First-principles data

1. PbVO₃ (P2₁/m, monoclinic), collinear AFM, moments changing sign from one (010) plane to the next: HSE06 hybrid DFT theoretical minimum direct energy gap 3.084 eV, largest atomic spin magnetic moment 1.000 μB
2. In₇GaSe₄S₄ (P3m1, trigonal), (0001) biaxial strain, ε = +1.5%: GW (G0W0 from r²SCAN) theoretical minimum direct energy gap 1.278 eV
3. Cs2HfBr5I (I4mm): HSE06 hybrid DFT theoretical minimum direct energy gap 3.921 eV, hole effective mass (harmonic mean over directions) 1.036 m0
4. Y2ScGaN4 (C2/m): DFT (PBEsol) theoretical minimum direct energy gap 1.271 eV
5. MgCd₂ZnTe₄ (P-42m, tetragonal): HSE06 hybrid DFT theoretical minimum direct energy gap 1.999 eV, hole effective mass (harmonic mean over directions) 0.280 m0
6. Zr₂N₂Te (Immm, orthorhombic): HSE12 theoretical minimum direct energy gap 1.579 eV
7. Mg₃Cd₂HgSe₆ (P3m1, trigonal), under an applied pressure of 8 GPa: BLYP theoretical minimum direct energy gap 0.900 eV
8. Al₄SnSe₈ (R3m, rhombohedral): HSE06 hybrid DFT theoretical minimum direct energy gap 0.728 eV
9. Zn₂OCl₂ (Fddd, orthorhombic), uniaxially strained by +1.5% along [001]: mTASK theoretical minimum direct energy gap 4.246 eV
10. BaAl₂O₄ (P6₃22, hexagonal), uniaxially strained by -1.2% along [0001]: HSE06 hybrid DFT theoretical minimum direct energy gap 5.754 eV, energy relative to the unstrained structure 1.361 meV/atom, σ (uniaxial, tension positive) -2.471 GPa [measured: unstrained BaAl2O4 (P63): band gap = 5.8 eV (approximate)]
11. CsScTe2 (P63/mmc), on the lattice of RbScTe2: evGW@r²SCAN theoretical minimum direct energy gap 3.284 eV
12. In₂Ga₃P₄As (Cm, monoclinic), under an applied pressure of 4 GPa: GW (G0W0 from r²SCAN) theoretical minimum direct energy gap 2.086 eV
13. C₁₄H₂₂Cl₂Cu₂N₄O₂ (P-1, triclinic), under an applied pressure of 6 GPa: HSE06+D3(BJ) (remark: doubtful: the cell isn't fully relaxed) theoretical minimum direct energy gap 1.455 eV
14. orthorhombic CsPbBr₃, uniaxially strained by +1% along [001]: HSE06 hybrid DFT theoretical minimum direct energy gap 3.882 eV
15. Ga6Al2Se5S3 (P3m1), at 4 GPa: evGW0@r²SCAN theoretical minimum direct energy gap 2.862 eV
16. Al₂SeS, free-standing 2D crystal: HSE06@PBE theoretical minimum direct energy gap 3.464 eV
17. Bi₂Sb₄Se₉ (P-1, triclinic): HSE06+D3(BJ) theoretical minimum direct energy gap 0.490 eV, hole effective mass (harmonic mean over directions) 0.236 m0
18. ScInAlN₃ (P3m1, trigonal), uniaxially strained by -1.2% along [0001]: r2SCAN meta-GGA theoretical minimum direct energy gap 1.374 eV
19. Sr₃SnTe₄ (Pmm2, orthorhombic), uniaxially strained by +1% along [001]: DFT (PBEsol) theoretical minimum direct energy gap 0.887 eV
20. Ca4SeTe3 (Cmmm): vdW-DF-cx theoretical minimum direct energy gap 1.414 eV
21. Tl₂CdGeS₄ (I-42m, tetragonal): r2SCAN meta-GGA theoretical minimum direct energy gap 1.301 eV
22. Sr₂SiCN₄ (C2/m, monoclinic), -2.4% biaxial strain in (001), no Poisson relaxation: HSE06@PBE theoretical minimum direct energy gap 2.937 eV
23. YCuTe2 (C2/m): DFT (PBEsol) theoretical minimum direct energy gap 0.414 eV
24. Ti2SnPtS8 (P3m1): MN15 theoretical minimum direct energy gap 2.758 eV